V_Sr in SrLuCuS3 (Cmcm) was studied in r2SCAN with HSE06 band edges (remark: further charges may be stable), where its (-/2-) CTL above the VBM equals 0.44 eV and its (-/2-) CTL below the CBM equals 1.83 eV.

Ag_Y in YAgSe2 (P212121) was studied in r2SCAN with HSE06 band edges (remark: further charges may be stable), where its (-/2-) CTL above the VBM equals 0.20 eV and its (-/2-) CTL below the CBM equals 1.85 eV.